The reaction Hf(CH3COO)* + 3 F* → Hf vacancy + HfF3(CH3COO)(g) at a top Hf atom (originally bonded to 6 F) on (100) facet of HfF4 (surface area of 1.52 nm² per cell) was studied in RPBE//r2SCAN+rVV10 (remark: not checked against measurements), where its desorption energy of the etch product equals 0.99 eV.
An O atom (bonded to 2 In, 1 Ga and 1 Zn; 2.89 Å from the defect) at an O vacancy holding one H (charge -1; as H on metal; the missing O was bonded to 2 Ga and 1 Zn; nearest metals Ga at 1.6 Å, Zn at 1.6 Å, Ga at 1.9 Å, Zn at 3.6 Å and Ga at 3.8 Å) in InGaZnO4 with an amorphous structure was studied in r2SCAN (remark: not checked against measurements; a learned potential made the glass; metals trap two of the electrons, and in HSE06 such forms are almost never as stable as charge +1; includes a lasting rearrangement of the glass; without the cell's charged background, about 0.2 eV higher per unit of positive charge; with the core hole its sign may differ), where its initial-state O 1s binding-energy shift (relative to its element's mean in the defect-free film) equals 0.05 eV and its initial-state O 1s binding-energy shift (relative to the same atom without the defect) equals -0.19 eV.
The reaction Al* + TMEDA(g) → Al(TMEDA)* (TMEDA = tetramethylethylenediamine) at a top Al atom (originally bonded to 4 F and 2 O) on amorphous AlOF model (on a reconstructed surface, cell area 1.39 nm²) was studied in ωB97M-V//r2SCAN+rVV10 (remark: not checked against measurements; a state may be metastable; one site of one small amorphous model), where its reaction energy of the ligand's uptake equals -1.79 eV.
a substrate-free film comprising 5 (111) cation planes of the cubic HfO2 crystal (P-43m) (bare surfaces, constrained to its original symmetry) was studied in r2SCAN+rVV10 (remark: not checked against measurements; keeps its phase only while its symmetry is held), where its surface energy (mean of both faces) equals 1.48 J/m2, its energy relative to the bulk monoclinic (P21/c) phase equals 563.3 meV per cation, its energy above the lowest structure found for this film equals 9 meV per cation and its magnitude of the difference between its faces' vacuum levels equals 0.05 eV.
the Σ13 (52-70)[0001] symmetric tilt grain boundary in hcp Ru was studied in LAK + Landauer transport (remark: the same calculation in r2SCAN missed its lab check), where its specific resistance equals 0.709 fΩ m², its mean electron reflection probability equals 50.9 % and its Landauer conductance per area equals 0.7179 ×10¹⁵ S/m².
Within PBEsol ΔSCF on r2SCAN+rVV10 geometries, an F atom (bonded to Hf, and to Mo of the surface; one of 3 alike) of intact adsorbed HfF4 on pristine molybdenum (110) substrate (0.89 nm⁻² coverage) (remark: its lab check passed, but had no case like this) is found to have a core-level F 1s binding energy (from the Fermi level, calibrated to one measured line) of 684.79 eV.
A Ga atom (bonded to 6 O at 1.90 to 2.09 Å) (the higher in coupling of 2 such) in amorphous Ga2O3 (defect-free, quenched sample 1) was studied in LAK on r2SCAN geometries (remark: such values missed their lab check; a learned potential made the glass), where its quadrupole coupling C_Q of ⁷¹Ga equals 7.9 MHz.
Within r2SCAN+rVV10, zinc blende AlN with Ti on 4.17% of the cation sites and C on 4.17% of the anion sites (stress-free, one quasi-random Al46Ti2C2N46 cell) (remark: not checked against measurements) is found to have a lattice constant a of 4.383 Å.
PCl3-adsorbed α-quartz SiO2 (0001) surface, 9.7 geminal silanol groups/nm² (0.70 intact molecules per nm²) was studied in r2SCAN+rVV10, where its shortest nonbonded distance from adsorbate P to surface O equals 3.02 Å and its largest change in P-Cl bond length on adsorption equals 0.017 Å.
Within ωB97M-V/SMD//B3LYP-D4, the second transition state in the aqueous cleavage of the Si-O bond of Si(OSiH3)2F-OSiH3 (a cluster model of SiO2) by water (helped by F⁻) (3 further explicit waters, etchant at 1 mol/L, associative path; at this point: 2 H transfers) is found to have a Si-O Wiberg bond order (bond to the leaving group) of 0.69, an intrinsic atomic orbital charge on the central Si of 1.89 e and an intrinsic atomic orbital charge on the leaving O of -1.02 e.
Within HSE06-D3(BJ)//r2SCAN+rVV10, the reaction PH3(g) + CH3* → PH2* + CH4(g) (exchange with a surface group; the molecule's H atom bonds to the surface group's C atom, and the rest of the molecule stays on the surface) at a surface Ga atom on otherwise clean GaAs(001)-c(4×4)α (a neighbouring As bears H, the dimer is the middle one of its block, 1.28 nm² cell) (remark: not checked against measurements) is found to have an adsorption energy before reaction (negative if bound) of -0.80 eV, a reaction energy (from the separated reactants to the separated products) of 0.13 eV, a reaction energy (from the separated reactants to the adsorbed products, before desorption) of -0.10 eV and a desorption energy of the gaseous product of 0.23 eV.
electron-impact ion-pair formation from gas-phase Rh(CO)(NH3) producing Rh(NH3)⁻ and CO⁺ was studied in B2GP-PLYP-D3(BJ)//ωB97X-D3(BJ) (remark: not checked against measurements; spin-contaminated), where its thermochemical threshold energy at 0 K equals 16.88 eV.
Within LAK + defect scattering theory, Cl substituting for Mo in an off-center position in Al8Mo3 [C2/m] (the 4i Mo site, cell with β = 101°) (remark: not checked against measurements; only the initial slope, as a whole at.% may add far less; may not be converged with the cell's size) is found to have a residual resistivity in the dilute limit (averaged over directions) of 16000 μΩ cm per at.%.
An O atom (in C3CoNO4; bonded to N, and to Si of the surface) of reacted Co(CO)3(NO) (inserted into a surface Si-Si bond) on Si(100)-(2×1), with one H on each dimer atom (coverage 0.85 per nm²) was studied in r2SCAN ΔSCF on r2SCAN+rVV10 geometries (remark: not checked against measurements; other products may be lower; less sure, as electrons probably drifted into a level that the hole pulls down), where its core-level O 1s binding-energy shift (relative to O bonded to N in gaseous Co(CO)3(NO)) equals -3.76 eV and its final-state (screening) part of the O 1s shift (relative to O bonded to N in gaseous Co(CO)3(NO)) equals -1.54 eV.
Within detailed balance with unit sticking on r2SCAN+rVV10//rev-vdW-DF2, Si2H6 on the (110) surface of tungsten (remark: the same calculation in rev-vdW-DF2 missed its lab check on binding energies; an adsorbate has partly split) is found to have a log10 of the desorption rate constant in s⁻¹ (200 °C) of -40.7, a log10 of the desorption rate constant in s⁻¹ (300 °C) of -30.5 and a log10 of the desorption rate constant in s⁻¹ (400 °C) of -23.4.
A Mg–vacancy defect pair (Mg(Al)–V(O)) in sapphire (Al2O3) (charge 0, spin 1/2, about C1 symmetry, nucleus: O with 4 Al at 1.85 to 2.00 Å, 1.96 Å from the atom with the most spin) was studied in r2SCAN on HSE06 geometries (remark: in a test radical the isotropic part was over 25% off the all-electron value), where its isotropic ¹⁷O hyperfine coupling a equals -38.6 MHz and its axial ¹⁷O hyperfine coupling b (A∥ = a + 2b) equals -6.03 MHz.
Within RPBE ΔSCF on r2SCAN+rVV10 geometries, an I atom (bonded to Si, and to Ir of the surface; one of 2 alike) of intact adsorbed SiH2I2 on pristine iridium (111) substrate (0.98 nm⁻² coverage) (remark: not checked against measurements; at best metastable, as a reacted form is lower) is found to have a core-level I 3d5/2 binding-energy shift (relative to I bonded to Si in gaseous SiH2I2, after adding the adsorbate-free surface's work function) of -0.75 eV.
Within r2SCAN-D4//PBE0-D3(BJ), the gas-phase reaction In(vinyl)3 → InH(vinyl)2 + C2H2 (remark: not checked against measurements) is found to have an activation enthalpy at 298 K (one step) of 209.2 kJ/mol.
a 5-atom Mo cluster on β-Si3N4(10-10) with 4.5 NH2 and 4.5 NH per nm² (putative global minimum, unreacted with the surface) was studied in PBEsol (remark: the same calculation in r2SCAN+rVV10 missed its lab check; rests on an intact structure that is metastable against reacting with the surface), where its energy to split into adsorbed clusters of 3 and 2 atoms equals 4.38 eV.
Within r2SCAN+rVV10, the reaction MoCl5 → MoCl4* + Cl* at a full inhibitor layer of butylphosphonic acid (bound by BuPO3H2 → PC4H10O3* + ½ H2; 5.6 per nm²), less one molecule per cell, on bare TiN(100) slab (A = 1.78 nm² per cell) (remark: not checked against measurements; an unconfirmed saddle; the adsorbed precursor is ionized, so this holds only at about one per cell) is found to have an activation barrier (from the adsorbed state) of 0.73 eV.
The reaction GaCl3(g) + H* → GaCl2* + HCl(g) (exchange with a surface group; the two bonds swap partners) at a surface Ge atom next to Ge on H-covered Si(001)-2×1 (2.36 nm² cell) was studied in transition-state theory on r2SCAN+rVV10 (remark: not checked against measurements), where its log10 of the rate of crossing the barrier in s⁻¹ (from the gas at 1 Torr, per free site, 400 °C) equals -0.8, its log10 of the rate of crossing the barrier in s⁻¹ (from the gas at 1 Torr, per free site, 600 °C) equals 0.0, its log10 of the rate of crossing the barrier in s⁻¹ (from the gas at 1 Torr, per free site, 800 °C) equals 0.5, its log10 of the rate of crossing the barrier in s⁻¹ (from the gas at 1 Torr, per free site, 1000 °C) equals 0.9, its log10 of the rate constant of crossing the barrier in s⁻¹ (from the adsorbed state, 400 °C) equals 5.4 and its log10 of the rate constant of crossing the barrier in s⁻¹ (from the adsorbed state, 600 °C) equals 7.2.
Within B2GP-PLYP-D3(BJ)//ωB97X-D3(BJ), gaseous Al(nPr)Cl2 (name: dichloro(propyl)aluminium) (remark: not checked against measurements) is found to have an adiabatic electron affinity of 0.82 eV and an anion vertical detachment energy of 1.91 eV.
Within r2SCAN+rVV10, a 5-layer stack of WS2 in AbA CaC BcB CaC AcA stacking (sites lettered from the bottom, anions in capitals) (remark: not checked against measurements) is found to have an interlayer binding energy (per interface) of 22.42 meV/Å², an electrostatic potential step (vacuum above minus below) of 54.2 mV and an out-of-plane 2D polarization (positive upward) of 0.480 pC/m.
Within HSE06 + Boltzmann transport with a constant mean free path, C14 ReBe2 (at the r2SCAN equilibrium geometry) (remark: the same calculation in r2SCAN missed its lab check) is found to have an ordinary weak-field Hall coefficient at 295 K (negative if electron-like) (field along a) of 0.344 ×10⁻¹⁰ m³/C, an ordinary weak-field Hall coefficient at 295 K (negative if electron-like) (field along c) of -2.55 ×10⁻¹⁰ m³/C and an ordinary weak-field Hall coefficient at 295 K (negative if electron-like) (averaged over directions) of -0.622 ×10⁻¹⁰ m³/C.
a free-standing (011) film of 12 cation layers cut from polar orthorhombic (Pca21) Hf0.5Zr0.5O2 (polar axis c, Hf and Zr in alternate planes, with 1 × (OH⁻ added on the positive face and H⁺ added on the negative face) per 37 Å² cell) was studied in r2SCAN+rVV10 (remark: not checked against measurements; sensitive to the arrangement of H), where its vacuum level at the polarization's positive face minus that at its negative face equals 1.38 eV.
Within B2GP-PLYP-D3(BJ)//ωB97X-D3(BJ), gaseous AsH2(OtBu) (name: (tert-butoxy)arsine) (remark: not checked against measurements) is found to have a vertical ionization energy of 9.60 eV.
Within r2SCAN with half a core hole, an O atom (of a hydroxyl; neighbours In at 2.17 Å (which has 6 O), In at 2.24 Å (6 O), In at 2.28 Å (6 O); H at 0.988 Å; 0.99 Å from the defect) at interstitial H (charge +1; as a hydroxyl; nearest metals In at 2.3 Å, Ga at 2.6 Å, In at 2.6 Å, In at 2.7 Å and Ga at 2.9 Å) in amorphous 2:2:1 indium-gallium-zinc oxide (smeared by 1 eV, energy axis anchored to the peak position measured for ZnO) (remark: not checked against measurements; a learned potential made the glass) is found to have a peak cross-section of the O K-edge absorption (1st of 3 peaks) of 0.72 Mb, a peak cross-section of the O K-edge absorption (2nd of 3 peaks) of 1.40 Mb and a peak cross-section of the O K-edge absorption (3rd of 3 peaks) of 1.20 Mb.
An O atom (bonded to 2 Ga and 1 Zn; 3.33 Å from the defect) at an O vacancy (charge +2; the missing O was bonded to 2 In and 1 Ga; nearest metals Ga at 1.9 Å, In at 2.2 Å, In at 2.2 Å, In at 3.4 Å and In at 3.8 Å) in amorphous In-Ga-Zn oxide (In:Ga:Zn = 3:1:1) was studied in LAK on r2SCAN geometries (remark: such values missed their lab check; a learned potential made the glass; includes a lasting rearrangement of the glass), where its quadrupole coupling C_Q of ¹⁷O equals 3.96 MHz.
Within r2SCAN, a Zn atom (bonded to 4 O; to 5 O without the defect; 2.51 Å from the defect) at an O vacancy holding one H (charge -1; as H on metal; the missing O was bonded to 1 In, 2 Ga and 1 Zn; nearest metals Ga at 1.8 Å, In at 2.0 Å, In at 2.2 Å, Zn at 2.5 Å and In at 3.2 Å) in amorphous 1:2:1 indium-gallium-zinc oxide (remark: such values missed their lab check; a learned potential made the glass; the structure isn't a minimum in HSE06; metals trap two of the electrons, and in HSE06 such forms are almost never as stable as charge +1) is found to have a quadrupole coupling C_Q of ⁶⁷Zn of 20.8 MHz and a field-gradient asymmetry η of 0.46.
A Cr substitutional on Hf (Cr(Hf)) in 1T-HfS2 was studied in r2SCAN+rVV10, where its Bader charge of the Cr atom (defect charge -1) equals 1.41 e.
a free-standing (111) film of 5 cation layers cut from monoclinic (P21/c) ZrO2 (in-plane lattice relaxed, with areas as cut, bare) was studied in r2SCAN+rVV10 (remark: not checked against measurements; the k-mesh can miss a band edge), where its ionisation energy (mean of both faces) equals 7.18 eV, its electron affinity (mean of both faces) equals 2.89 eV and its calculated band gap (counting any surface states) equals 4.28 eV.
BaCu6As2 [P4/mmm] (at the r2SCAN equilibrium geometry) was studied in LAK + Boltzmann transport with a constant mean free path (remark: the same calculation in r2SCAN missed its lab check), where its apparent carrier density from the size of the mean Hall coefficient at 295 K equals 1.84 ×10²² cm⁻³ and its Hall mobility at 295 K per nm of mean free path equals 1.87 cm²/(V s).